Computed values

* dititanium nitride in P4<sub>2</sub>/mnm, no. 136, Cd impurity, chemical potentials bounded by the elemental phases or spontaneous vacancy formation, competing compounds not considered: optB86b-vdW on r2SCAN geometries (remark: the same calculation in r2SCAN missed its lab check; this route is in doubt) Q (V_Ti mechanism, equilibrium, Ti-rich, from the most stable site) 5.19 eV, Q (V_Ti mechanism, equilibrium, N-rich, from the most stable site) 3.02 eV
* rhodium silicide in Pnma, no. 62, K incorporated on the Si sublattice, chemical potentials bounded by the elemental phases or spontaneous vacancy formation, competing compounds not considered: optB86b-vdW on r2SCAN geometries (remark: not checked against measurements) heat of solution of bulk potassium at the Rh-rich limit 3.68 eV, heat of solution of bulk potassium at the Si-rich limit 5.25 eV
* the hcp Ru(0001) / 3 atomic planes of N-terminated rock-salt TiN(111) / hcp Ru(0001) junction, listed from the bottom up, matched at 9:7:9 surface cells, strained by up to 1.6%, each crystal's close-packed rows turned from the last one's by 19° then 19°: DFT (r2SCAN) (remark: this method missed its lab check; an idealized interface) adhesion work at the interface of the bottom Ru with TiN 3.19 J m⁻²
* SiO2 on the polar faces of GaN, O vacancy with added F (charge +1; 1.0 Å into the amorphous SiO2 from the interface at the Ga face (0001) of GaN; nearest its centre are F at 0.0 Å, Si at 1.7 Å and Ga at 2.1 Å) in a stack: PBEsol on HSE06 geometries (remark: atoms' shifts narrowly missed their lab check; one small model of the interface) initial-state Si 2p binding energy shift due to the defect, for a single atom 3.6 Å from the defect centre 0.44 eV, initial-state ΔBE(O 1s) due to the defect (single atom, lower ΔBE of 2 site types 3.7 Å from defect center) 0.30 eV, defect-induced ΔE<sub>B</sub>(O 1s) (initial state, one atom 3.7 Å from the defect center, higher of 2 distinct values there) 0.48 eV
* amorphous In-Ga-Zn oxide (In:Ga:Zn = 2:1:2), In atom (bonded to 6 O; 3.73 Å from the defect) at an O vacancy holding one H (charge -1; as H on metal; the missing O was bonded to 1 Ga and 3 Zn; nearest metals Zn at 1.7 Å, Ga at 2.1 Å, Zn at 2.5 Å, Zn at 2.8 Å and In at 2.8 Å): HSE06 on r2SCAN geometries (remark: such values missed their lab check, which had only other elements; a learned potential made the glass; it may ionize in a larger cell; metals trap two of the electrons, and in HSE06 such forms are almost never as stable as charge +1) ¹¹⁵In C_Q 215 MHz
* 4H-silicon carbide, defect pair of Ga incorporated on the Si sublattice and Cl incorporated on the C sublattice, ground-state configuration in each charge state: DFT (r2SCAN) (remark: not checked against measurements) (+/0) defect level above the top of the valence band 2.00 eV, d(E<sub>T</sub> − E<sub>V</sub>)/dp, +1/0 level 5 meV/GPa, rate of change with pressure of E<sub>C</sub> − E<sub>T</sub> for the (+1/0) level -2 meV/GPa
* InGaZnO<sub>4</sub> (amorphous, surface OH: 6.9 nm⁻²), band of the Ga-O stretch of OH bonded to Ga and Mo (one mode per cell) at the reacting site before the step O-MoO2Cl* + H2O → O-MoO2(OH)* + HCl (earlier: MoO2Cl2 binds at O-H and loses Cl as HCl), cell covering 1.2 square nanometres: r2SCAN+rVV10 (remark: such values missed their lab check in r2SCAN+rVV10; one small patch, and a learned potential made the glass) harmonic vibrational wavenumber ν̃ 587 cm^-1, harmonic frequency with H replaced by D 558 cm^-1
* gas-phase oxidative addition Rh(hfac)(CO) + H<sub>2</sub>O → RhH(hfac)(OH)(CO), hfac: hexafluoroacetylacetonate: ωB97X-D3(BJ) Rh Hirshfeld charge (first reactant) 0.31 e, O–H bond length (reacting bond, second reactant) 0.96 Å, MBO of the reacting O–H bond in reactant 2 1.00, q(O) (Hirshfeld, second reactant) -0.33 e
* gallium nitride in P6<sub>3</sub>mc, no. 186, ordered substitutional alloy with Si occupying 1/8 of the Ga sites, WZ structure, P3m1 Ga<sub>7</sub>SiN<sub>8</sub> cell, charge state q = 0, tension ∥ [0001], other σ<sub>ij</sub> = 0: DFT (r2SCAN) transverse strain perpendicular to the loading direction and to [2-1-10] at 1% tensile strain -0.2 %, transverse strain perpendicular to the loading direction and to [2-1-10] at 2.5% tensile strain -0.6 %, transverse strain perpendicular to the loading direction and to [2-1-10] at 5% tensile strain -1.1 %, transverse strain perpendicular to the loading direction and to [2-1-10] at 7.5% tensile strain -1.5 %, transverse strain perpendicular to the loading direction and to [2-1-10] at 10% tensile strain -1.8 %, transverse strain perpendicular to the loading direction and to [2-1-10] at 11.9% tensile strain -2.0 %
* dissociation step H<sub>2</sub>(a) → 2 H(a) over Ir(111) with an adlayer of 7.8 NH per nm², 1.03 nm² of surface per periodic cell: r2SCAN+rVV10//rev-vdW-DF2 (remark: the same calculation in rev-vdW-DF2 missed its lab check on clean surfaces' barriers; the layer rearranges into a lower form than its reference; the layer has a lower arrangement that the search missed; the barrier may be too high, as the path starts above the reactants' lowest state; counts from the reactant's rearranged layer; the top may be too high, as its layer is in a higher form than the reactant's; the saddle is mainly another motion than the bond's breaking) reaction barrier measured from the adsorbed reactant 0.63 eV
* amorphous In-Ga-Zn oxide (In:Ga:Zn = 1:3:2), O atom (bonded to 1 In and 2 Ga; 2.62 Å from the defect) at interstitial H (charge -1; as H on metal; nearest metals In at 1.8 Å, In at 2.3 Å, Ga at 2.4 Å, Ga at 2.7 Å and Ga at 3.1 Å): LAK on r2SCAN geometries (remark: such values missed their lab check; a learned potential made the glass; usually not the lowest form at this charge; includes a lasting rearrangement of the glass) ¹⁷O NMR quadrupolar coupling parameter C_Q -5.53 MHz
* the third transition state in the aqueous cleavage of the Ge-O bond of GeF3-OSi(OH)3 (a cluster model of a silicate of Ge) by HF, 3 further explicit waters, etchant at 1 mol/L, associative path; at this point: H transfer: ωB97M-V/SMD//B3LYP-D4 Ge-O Wiberg bond order (bond to the leaving group) 0.45, IAO net charge q(Ge) of the central atom 1.87 e, leaving-oxygen IAO charge -0.88 e
* gas-phase oxidative addition Ir(hfac)(CO)<sub>2</sub> + SiH<sub>2</sub>Cl<sub>2</sub> → Ir(SiH<sub>2</sub>Cl)(hfac)Cl(CO)<sub>2</sub>, hfac: hexafluoroacetylacetonate: transition-state theory with Eckart tunneling on ωB97M-V//ωB97X-D3(BJ) (remark: this method missed its lab check on rates; may be far slower at low pressure) common logarithm of the limiting high-pressure reaction probability per collision at 100 °C -17.9, common logarithm of the limiting high-pressure reaction probability per collision at 200 °C -15.4, common logarithm of the limiting high-pressure reaction probability per collision at 300 °C -13.7, common logarithm of the limiting high-pressure reaction probability per collision at 400 °C -12.5
* sapphire (aluminum oxide), W interstitial, μ<sub>tot</sub>(q = -1) = 1 μB, μ<sub>tot</sub>(q = -2) = 0 μB: DD-r2SCAN (remark: one charge is never the lowest (negative U); such barriers missed their lab check, and real ones can be far lower) classical thermal barrier for electron capture from the 1D configuration-coordinate model, starting charge state -1 0.21 eV, activation barrier for capture of an electron at charge -1, Marcus model 0.20 eV
* WC in P-6m2, F migration by the interstitial mechanism, on the way F takes a site of C and pushes that atom out, in the fastest direction, along [001], under 1 bar of F2, as if the solution stayed dilute and no compound formed: r2SCAN + harmonic transition-state theory (remark: not checked against measurements; a lower path may have been missed) log₁₀ of the permeability Φ (atoms m⁻¹ s⁻¹) at 100 °C -62.5, log₁₀ of the permeability Φ (atoms m⁻¹ s⁻¹) at 400 °C -26.5, log₁₀ of the permeability Φ (atoms m⁻¹ s⁻¹) at 800 °C -9.7
* gaseous Rh(OAc)3, name: tris(acetato)rhodium: binary-encounter-Bethe (BEB) theory on G0W0 levels//ωB97X-D3(BJ) (remark: not checked against measurements) peak electron-impact TICS 29.8 Å², electron energy at which the ionization cross section peaks 86 eV
* the reaction RhCp(CO)2* → Rh(CO)2* + (Cp)* on Rh(100): harmonic transition-state theory on optB88-vdW//rev-vdW-DF2 (remark: the same calculation in rev-vdW-DF2 missed its lab check on barriers) log10(k<sub>rev</sub>/s⁻¹) at 300 °C, per site at unit coverages 3.4, log10 of the reactive sticking probability at 300 °C 0.0
* MgO in the rock-salt structure with Be occupying 2 of the 16 Mg sites in the cell, one quasi-random cell, (111) film at 0% biaxial strain, space group Cm, pseudocubic axes a ≤ b ≤ c: DFT (LDA) (remark: the same calculation in r2SCAN+rVV10 missed its lab check; r2SCAN+rVV10 missed a lab check of how strain shifts anatase's soft mode) soft-mode fraction of the ionic dielectric constant along a 0.14, relative contribution of the soft mode to the lattice dielectric constant along b 0.14, relative contribution of the soft mode to the lattice dielectric constant along c 0.12
* C in Fd-3m, O on C's site, net spin 0 μB at charge 0 and 1 μB at charge -1: hybrid DFT (HSE06) (remark: the spin is unsure; may be a broken-symmetry spin state; such energies were too low in their lab check) vertical photoluminescence energy for electron capture at charge 0 1.06 eV, vertical absorption energy for exciting an electron from the defect at charge -1 to the conduction band 1.35 eV, vertical transition energy for radiative hole capture, initial charge state -1 3.95 eV, vertical photoionisation energy for hole release from charge state 0 4.23 eV
* bare (010) surface of NiSi (space group Pnma, b < a and b < c), Ta atom (bonded to 5 F, and to Ni of the surface) of intact adsorbed TaF5, surface coverage 0.89 nm⁻²: r2SCAN on r2SCAN+rVV10 geometries (remark: the thin slab distorts; the surface is metastable, as it has a lower form; partly dissociated, with a bond stretched by over 18%; at best metastable, as a reacted form is lower) ground-state Bader charge of Ta 2.80 e, Bader charge of Ta with the core hole (hole charge included) 2.39 e, adsorbate's uptake of Bader electrons in response to core ionisation (overstates the charge transfer) 1.18
* AlSb in F-43m, O on Sb's site at the Al core of the 30° Shockley partial, Burgers vector 1/6⟨112⟩, line along ⟨110⟩, glide plane (111), core structure: glide set, with its core atoms paired along the line, one defect per 17.5 Å of line: DFT (r2SCAN) (remark: this method missed its lab check in Si; includes the potential of a charged line, which depends on the cell) dislocation binding energy with the Fermi level at the middle of the band gap, positive if attractive, defect charge -1 in the bulk and +1 at the dislocation core 0.83 eV, defect–dislocation binding energy for q = +1, positive for attraction 1.28 eV, defect–dislocation binding energy for q = -1, positive for attraction 0.92 eV
* HfZrO4 in Pc, La on Hf's site next to La on Zr's site, polar orthorhombic phase, Hf and Zr in alternate (001) planes, charge 0, atom: O with 1 Hf at 2.06 Å, 1 Zr at 2.06 Å and 2 La at 2.42 to 2.43 Å, 2.4 Å from the defect: PBEsol ΔSCF on r2SCAN geometries (remark: such values missed their lab check) O 1s core-level shift relative to the same site in the perfect crystal -0.41 eV, ΔE<sub>B</sub>(O 1s) relative to the perfect-crystal O site average -0.18 eV
* single La impurity atom in densified SiO<sub>2</sub> glass, +3 charge state, Fermi level at the middle of the gap, averaged over supercells using the most stable site in each: DD-PBE0 on r2SCAN geometries (remark: not checked against measurements; the glass is a bond-switching model) E<sub>sol</sub> vs. isolated La atom -6.05 eV
* free-standing (001) slab of polar orthorhombic (Pca21) ZrO<sub>2</sub> with 6 cation layers, polar direction [001], NH<sub>3</sub> taken up on top and bottom (2 each per 27 Å² cell), faces identified by the polarization of the freshly cut slab: r2SCAN+rVV10 (remark: not checked against measurements; the lowest empty level may be a vacuum state; the film left that phase as it relaxed, and what it became depends on the search; sensitive to the arrangement of H; the k-mesh can miss a band edge) electron affinity (EA) on the face with negative polarisation charge 0.47 eV, calculated energy gap (counting any surface states) 3.91 eV
* the reaction AlCl3* → AlCl2* + Cl* on Al-terminated RuAl(100) precovered with 1.9 chd per nm², 1.61 nm² cell, chd: 1,3-cyclohexadiene: harmonic transition-state theory on optB88-vdW//rev-vdW-DF2 (remark: the same calculation in rev-vdW-DF2 missed its lab check on clean surfaces' barriers; the saddle has no imaginary mode on a rigid slab; may be too fast, as any rise to the separated fragments isn't counted) log10 of the rate constant of the forward reaction in s⁻¹ at 200 °C 6.9, log10 of the rate constant of the forward reaction in s⁻¹ at 300 °C 7.9, log10 of the rate constant of the forward reaction in s⁻¹ at 400 °C 8.7, log10 of the probability of reaction per impinging gas molecule at 300 °C, provided the layer does not block it 0.0
* the aqueous oxidation of the Si-H bond of Si(OSiH3)(SiH3)2-H (a cluster model of silicon's native oxide) by peracetic acid with HF, 3 further explicit waters, etchant at 1 mol/L, its parts already together, multistep oxidation: ωB97M-V/SMD//B3LYP-D4 (remark: this method missed its lab check; the change with temperature is unreliable) Gibbs free energy barrier at 80 °C (largest rise from the reactants or any preceding minimum) 121.1 kJ/mol, base-10 logarithm of the per-bond Eyring rate in s⁻¹ at 80 °C and a pre-associated etchant concentration of 1 mol L⁻¹ -5.1
* substitutional Ti at the Si site near the interface between SiO<sub>2</sub> and the polar faces of 4H-SiC, 1.3 Å from the SiO<sub>2</sub>/4H-SiC(000-1) interface (C face, interface 2), on the SiC side, site bonded to 4 C: DFT (r2SCAN) (remark: one site in one model; includes a wider rearrangement of the stack) effective correlation energy U for defect charge q = +1 1.06 eV
* niobium in Im-3m, no. 229, freestanding (110) thin film (t = 0.7 nm), 3 layers of atoms, upper face decorated with ordered nitrogen adatoms (6.4 nm⁻²), J ∥ [1-1-1], T = 300 K, decomposed by projected weight in spheres around the atoms: DFT (r2SCAN) fraction of the ballistic conductance carried by the adsorbed N atoms 1.4 %, proportion of the total ballistic conductance G<sub>bal</sub> in atomic plane 1, counting from the top 33.0 %, proportion of the total ballistic conductance G<sub>bal</sub> in atomic plane 2, counting from the top 22.3 %, proportion of the total ballistic conductance G<sub>bal</sub> in atomic plane 3, counting from the top 43.3 %
* the gas-phase ion-pair formation e⁻ + Nb(O)H(OiPr)2 → NbH(OiPr)2⁺ + O⁻ + e⁻: PBE0-D3(BJ)//ωB97X-D3(BJ) (remark: not checked against measurements) thermochemical threshold at 0 K 12.38 eV
* quartz (silica) in P3<sub>2</sub>21, no. 154, defect pair of Sn incorporated on the Si sublattice and F incorporated on the O sublattice, μ<sub>tot</sub>(q = +1) = 0 μB, μ<sub>tot</sub>(q = 0) = 1 μB, q = +1 in a metastable atomic configuration: DD-r2SCAN (remark: it has rearranged away from the named sites) ΔQ (+1/0) 9.27 amu^½ Å, maximum atomic displacement between charge states +1 and 0 0.72 Å
* amorphous In-Zn mixed oxide with a molar In-to-Zn ratio of 2:1, O atom (bonded to 3 In and 1 Zn; 3.23 Å from the defect) at an O vacancy (charge +2; the missing O was bonded to 1 In and 3 Zn; nearest metals Zn at 1.8 Å, Zn at 2.0 Å, In at 2.7 Å, Zn at 2.7 Å and In at 3.3 Å): LAK on r2SCAN geometries (remark: such values missed their lab check; a learned potential made the glass) ¹⁷O NMR quadrupolar coupling parameter C_Q -2.62 MHz
* Hf/1H-MoTe<sub>2</sub> monolayer with one upper-face Te monovacancy (one Hf atom, no substrate), at the first-order saddle point of the penetration path: r2SCAN+rVV10 height above the mid-plane of the sheet -0.59 Å, Bader charge of Hf 1.50 e, Hf magnetic moment (Hirshfeld) 0.19 μB, total magnetization 2 μB, minimum Hf–Mo separation 2.71 Å, minimum Hf–Te separation 2.71 Å